When the reaction [C4H9O3P]H* + RuO4 → [C4H9O3P]ORuO2(OH)* at a full inhibitor layer of butylphosphonic acid (bound by BuPO3H2 + OH* → PC4H10O3* + H2O; 3.4 per nm²) on amorphous SiO2 with 4.1 OH/nm² (1.45 nm² cell, gas at 10 Pa) is calculated with transition-state theory on HSE06-D3(BJ)//r2SCAN+rVV10 (remark: not checked against measurements; its electronic state is in doubt; one patch of a glass that a learned potential made; the slab has a lower form; with estimated vibrations), the Arrhenius activation energy of the reaction from the adsorbed state (250 °C) is 1.04 eV, the log10 of the rate constant of the reaction from the adsorbed state in s⁻¹ (250 °C) is 2.2, the log10 of the reverse rate constant in s⁻¹ (250 °C) is -10.8 and the log10 of the reaction probability per collision (250 °C) is -8.6.

We ran transition-state theory on r2SCAN+rVV10 on the reaction N-H* + Ru(tmm)(CO)3 → N-Ru(CO)3(tmm·H)* (Ru(tmm)(CO)3 = tricarbonyl(trimethylenemethane)ruthenium) at a full inhibitor layer of 2,2,6,6-tetramethyl-3,5-heptanedione (enol) (bound by Hthd + NH2* → C11H19O2* + NH3; 1.7 per nm²), less one molecule per cell, on amorphous Si3N4 with surface densities of 4.3 NH2 and 4.3 NH per nm² (1.16 nm² cell, gas at 10 Pa) (remark: not checked against measurements; from a constrained structure, not a true saddle; its edge-sharing tetrahedra may be unusually reactive; one patch of a glass that a learned potential made; the reference layer relaxed to a lower form; the slab has a lower form; the true top may be higher; with estimated vibrations) and found that its Arrhenius activation energy of the reaction from the adsorbed state (250 °C) is 1.14 eV, its log10 of the prefactor of the reaction from the adsorbed state in s⁻¹ (250 °C) is 13.2, its log10 of the rate constant of the reaction from the adsorbed state in s⁻¹ (250 °C) is 2.2, its log10 of the reverse rate constant in s⁻¹ (250 °C) is 7.6 and its log10 of the forward rate per site in s⁻¹, ignoring the reverse reaction (250 °C) is -4.8.

When the reaction HfCp(NMe2)3 → C11H22HfN3* + H* (by C-H scission; HfCp(NMe2)3 = (cyclopentadienyl)tris(dimethylamido)hafnium) at a full inhibitor layer of butanethiol (bound by BuSH → C4H9S* + ½ H2; 5.7 per nm²), less one molecule per cell, on bare ruthenium(0001) (1.57 nm² cell, gas at 10 Pa) is calculated with transition-state theory on optB88-vdW//r2SCAN+rVV10 (remark: not checked against measurements; a higher saddle may lie on the way; an unconfirmed saddle; with estimated vibrations), the Arrhenius activation energy of the reaction from the adsorbed state (250 °C) is 2.28 eV, the log10 of the rate constant of the reaction from the adsorbed state in s⁻¹ (250 °C) is -13.7 and the log10 of the reaction probability per collision (250 °C) is -24.9.

We ran transition-state theory on rev-vdW-DF2//r2SCAN+rVV10 on the reaction Ta(NtBu)(NMe2)3 → Ta(NtBu)(NMe2)2* + NMe2* (Ta(NtBu)(NMe2)3 = (tert-butylimido)tris(dimethylamido)tantalum) at a full inhibitor layer of aniline (bound by aniline → C6H6N* + ½ H2; 2.0 per nm²), less one molecule per cell, on bare W(110) (1.48 nm² cell, gas at 10 Pa) (remark: not checked against measurements; an unconfirmed saddle; with estimated vibrations) and found that its Arrhenius activation energy of the reaction from the adsorbed state (250 °C) is 0.23 eV, its log10 of the rate constant of the reaction from the adsorbed state in s⁻¹ (250 °C) is 10.9, its log10 of the reverse rate constant in s⁻¹ (250 °C) is 11.5 and its log10 of the forward rate per site in s⁻¹, ignoring the reverse reaction (250 °C) is 4.1.

We ran transition-state theory on rev-vdW-DF2//r2SCAN+rVV10 on the reaction O-H* + RuCpEt(CO)2 → O-RuEt(CO)2* + CpH (RuCpEt(CO)2 = dicarbonyl(cyclopentadienyl)(ethyl)ruthenium) on amorphous Al2O3 with 7.2 OH/nm² (1.11 nm² cell, gas at 10 Pa) (remark: this method missed its lab check on sticking probabilities; a higher saddle may lie on the way; includes a surface proton's move; one patch of a glass that a learned potential made; the slab has a lower form) and found that its Arrhenius activation energy of the reaction from the adsorbed state (250 °C) is 1.19 eV and its log10 of the rate constant of the reaction from the adsorbed state in s⁻¹ (250 °C) is 1.2.